Calculated properties

* gallium tin chloride (Ga2SnCl8) (C2/m, monoclinic): r2SCAN+rVV10 first-neighbor distance r(Ga–Cl) 2.14 Å, first-neighbor distance r(Sn–Cl) 2.82 Å